Calculated properties

Crystal; System; Theory; Remark; Activation barrier from reactants adsorbed at infinite separation [eV]
C2H5* + O* -> CH3CH* + OH* on Ir (211); -; rev-vdW-DF2; this method missed its lab check; 1.54
bimolecular surface reaction of Al(CH3)2 and MoO2Cl2 adsorbates to Al(CH3)2Cl and MoO2Cl adsorbates on the (110) face of molybdenum; -; rev-vdW-DF2; "this method missed its lab check; only an estimate, as no saddle converged"; 0.32
step from cyclo[CCH2CH2CH(O)CHCH2CH2CH]* and O* (initial state) to cyclo[CCH(O)CH2CH2CCHCH2CH2]* and OH* (final state) on the Rh(111) facet; -; r2SCAN+rVV10//rev-vdW-DF2; "the same calculation in rev-vdW-DF2 missed its lab check; the slab's lower magnetic state isn't used"; 1.21
elementary step hfac* + H2O* → H(hfac)* + OH* over Ru(0001); Hhfac: hexafluoroacetylacetone (enol), hfac: hexafluoroacetylacetonate; rev-vdW-DF2; "this method missed its lab check; a lower minimum lies just before the saddle"; 0.10